First-principles data

At the constrained RPA (on PBEsol's bands without spin) level, Na2MnO4 in Fd-3m shows a cRPA Hubbard U for the frontier d bands of 4.2 eV, a Hund's exchange JH of the frontier d bands from constrained RPA of 0.32 eV, a frontier d-band interaction-to-bandwidth ratio U/W (cRPA) of 5.38 and an interionic electron-transfer cost normalised to the hopping-induced spread of the orbitals of 3.70.

At the r²SCAN+rVV10 level, Cs4AsI in P21/m shows a theoretical density of 4.32 g/cm³, an energy relative to competing phases of 14 meV/atom and an energy of cohesion of 2.17 eV atom⁻¹.